Computed values

At the HSE06 on r2SCAN+rVV10 geometries level, Ga- and F-doped o-ZrO₂ (Pca2₁), Ga on 3.12% of cation sites and F on 1.56% of anion sites (zero external stress, single Zr₃₁GaO₆₃F SQS cell, concerted ferroelectric switching via tetragonal geometry) shows a calculated band gap Eg (at the transition state) of 5.8 eV.
According to HSE06 hybrid DFT, t-phase HfO₂ (P42/nmc) with 18.8% Sb (cation-site basis) and 4.69% compensating O vacancies (O-site basis) (fully relaxed Hf₂₆Sb₆O₆₁ supercell, one special quasi-random structure) (remark: not checked against measurements; the tetragonal cell is distorted, and is tetragonal only on average) has a calculated band gap Eg (counting any defect levels) of 4.4 eV.
According to HSE06 on r2SCAN+rVV10 geometries, t-phase ZrO₂ (P42/nmc) with 3.12% Mg (cation-site basis) and 1.56% compensating O vacancies (O-site basis) (0% biaxial strain relative to the polar phase's (001) plane, lowest-energy orientation for this phase, one Zr₃₁MgO₆₃ SQS cell) (remark: not checked against measurements) has a calculated band gap Eg (counting any defect levels) of 5.6 eV.
According to r2SCAN meta-GGA, lanthanum-substituted tetragonal ZrO₂ (P42/nmc) with a cation doping level of 12.5%, a compensating vacancy concentration of 3.12% of O sites and sequential dopant filling of adjacent cation layers parallel to (010) of the ferroelectric phase (Zr₂₈La₄O₆₂ supercell, cell shape and volume relaxed to zero stress) (remark: not checked against measurements; the tetragonal cell is distorted, and is tetragonal only on average) has a calculated band gap Eg (counting any defect levels) of 4.2 eV.
At the HSE06 on r2SCAN+rVV10 geometries level, polar orthorhombic (Pca21) ZrO2 with Ti on 12.5% of the cation sites (stress-free, one quasi-random Zr28Ti4O64 cell, uniform polarization reversal with the polar and spacer layers swapping roles) (remark: the band's highest image may be no saddle; another path to the same state is lower) shows a calculated band gap Eg (at the transition state) of 5.0 eV.
At the HSE06 on r2SCAN+rVV10 geometries level, wurtzite AlN with B on 8.33% of the cation sites (stress-free, one quasi-random Al44B4N48 cell, lowest unconstrained path found for polarization reversal in 48 formula units) shows a calculated band gap Eg (at the transition state) of 5.2 eV.
According to HSE06 on r2SCAN+rVV10 geometries, polar o-Hf₀.₅Zr₀.₅O₂ with 6.25% of the cations replaced by Y and 1.56% of the O sites left vacant as compensation (zero external stress, single Hf₁₅Zr₁₅Y₂O₆₃ SQS cell, concerted ferroelectric switching via tetragonal geometry) has a calculated band gap Eg (at the transition state) of 5.3 eV.
According to HSE06 hybrid DFT, tetragonal (P42/nmc) HfO2 with Sn on 37.5% of the cation sites (stress-free, one quasi-random Hf20Sn12O64 cell) (remark: not checked against measurements; the tetragonal cell is distorted, and is tetragonal only on average) has a calculated band gap Eg (counting any defect levels) of 4.7 eV.
According to r2SCAN meta-GGA, rocksalt AlN with O on 12.5% of the anion sites and compensating vacancies on 4.17% of the cation sites (Al₄₆N₄₂O₆ supercell, cell shape and volume relaxed to zero stress) (remark: the same calculation in HSE06 missed its lab check) has a calculated band gap Eg (counting any defect levels) of 5.5 eV.
At the HSE06 on r2SCAN+rVV10 geometries level, wurtzite-structure AlN containing 12.5 at.% zinc and 12.5 at.% titanium relative to total cations (fully relaxed Al₃₆Zn₆Ti₆N₄₈ supercell, one special quasi-random structure) (remark: this method missed its lab check) shows a calculated band gap Eg (counting any defect levels) of 2.4 eV.
According to r2SCAN meta-GGA, rock salt Al0.83Sc0.17N with Lu on 4.17% of the cation sites (stress-free, one quasi-random Al38Sc8Lu2N48 cell) (remark: the same calculation in HSE06 missed its lab check) has a calculated band gap Eg (counting any defect levels) of 2.1 eV.
At the HSE06 on r2SCAN+rVV10 geometries level, polar orthorhombic (Pca21) ZrO2 with Ga on 6.25% of the cation sites and Ta on 6.25% of the cation sites (stress-free, one quasi-random Zr28Ga2Ta2O64 cell, uniform polarization reversal with the polar and spacer layers swapping roles) (remark: the band's highest image may be no saddle; another path to the same state is lower) shows a calculated band gap Eg (at the transition state) of 5.7 eV.
At the HSE06 on r2SCAN+rVV10 geometries level, brookite TiO2 with 1 Al for Ti and 1 F for O in 8 formula units (lowest-energy configuration found, zero stress, space group P1) (remark: not checked against measurements; the brookite cell's phonons weren't tested) shows a calculated band gap Eg of 4.0 eV.
According to r2SCAN+rVV10, antipolar orthorhombic (Pbca) Hf₀.₅Zr₀.₅O₂ with Ge on 6.25% of cation sites and uncompensated O vacancies on 1.56% of O sites (fully relaxed Hf₁₅Zr₁₅Ge₂O₆₃ supercell, one special quasi-random structure) (remark: not checked against measurements) has a calculated band gap Eg (counting any defect levels) of 3.1 eV.
According to HSE06 on r2SCAN+rVV10 geometries, B-doped brookite TiO₂ (2 B on Ti sites and 1 oxygen vacancy per 8 f.u.) (lowest-energy configuration found, zero stress, space group P1) (remark: not checked against measurements; the brookite cell is partly reconstructed; the brookite cell's phonons weren't tested) has a calculated band gap Eg of 4.2 eV.
According to DFT-LDA, wurtzite-structure GaN containing 12.5 at.% lithium and 12.5 at.% niobium relative to total cations (fully relaxed Ga₃₆Li₆Nb₆N₄₈ supercell, one special quasi-random structure) (remark: the same calculation in HSE06 missed its lab check) has a calculated band gap Eg (counting any defect levels) of 0.2 eV.
At the HSE06 on r2SCAN+rVV10 geometries level, AlN in the flat-layer P6_3/mmc-type hexagonal structure (planarity imposed), 33.3% of cation sites occupied by Sc (wz (0001) in-plane lattice, ε∥ = +2%, 1 SQS, Al₃₂Sc₁₆N₄₈) (remark: this method missed its lab check) shows a calculated band gap Eg (counting any defect levels) of 2.5 eV.
According to DFT (PBEsol), the antipolar Pbca phase of ZrO₂ with 12.5% of the cations replaced by Y, another 6.25% by Ti and 3.12% of the O atoms removed for charge compensation (fully relaxed Zr₂₆Y₄Ti₂O₆₂ supercell, one special quasi-random structure) (remark: not checked against measurements) has a calculated band gap Eg (counting any defect levels) of 2.9 eV.
According to r2SCAN meta-GGA, P21/c Hf₀.₅Zr₀.₅O₂ co-doped with 3.12% La and 3.12% Y on the cation sublattice, charge-compensated by vacancies on 1.56% of O sites (fully relaxed Hf₁₅Zr₁₅LaYO₆₃ supercell, one special quasi-random structure) (remark: not checked against measurements) has a calculated band gap Eg (counting any defect levels) of 4.0 eV.
According to HSE06 on r2SCAN+rVV10 geometries, GaN (wurtzite), Gd content 16.7% of cation sites ((0001) film, -2% biaxial strain, one Ga₄₀Gd₈N₄₈ SQS) (remark: this method missed its lab check; 4f levels left out) has a calculated band gap Eg (counting any defect levels) of 3.1 eV.
At the HSE06 hybrid DFT level, Al₀.₇₅Sc₀.₂₅N (wurtzite), In content 4.17% of cation sites (fully relaxed Al₃₄Sc₁₂In₂N₄₈ supercell, one special quasi-random structure) (remark: this method missed its lab check) shows a calculated band gap Eg (counting any defect levels) of 4.8 eV.
At the DFT (PBEsol) level, monoclinic (P21/c) HfO2 with Ti on 12.5% of the cation sites (clamped to the polar phase's (111) plane at -2% biaxial strain, in its own lowest orientation, one quasi-random Hf28Ti4O64 cell) (remark: not checked against measurements; the monoclinic phase is strongly distorted) shows a calculated band gap Eg (counting any defect levels) of 3.1 eV.
At the HSE06 on r2SCAN+rVV10 geometries level, polar orthorhombic (Pca21) ZrO₂ with Si on 3.12% of the cation sites (no applied stress, one quasirandom Zr₃₁SiO₆₄ supercell, lowest-energy route found for polarity inversion of 32 f.u., path unconstrained) shows a calculated band gap Eg (at the transition state) of 5.5 eV.
At the DD-PBE0 on r2SCAN+rVV10 geometries level, rutile-type TiO₂ with 2 substitutional Dy on the Ti sublattice and 1 vacancy on the O sublattice per 8-formula-unit cell (most stable configuration found, fully relaxed cell, orthorhombic Imm2) (remark: not checked against measurements; 4f levels left out) shows a calculated band gap Eg of 4.3 eV.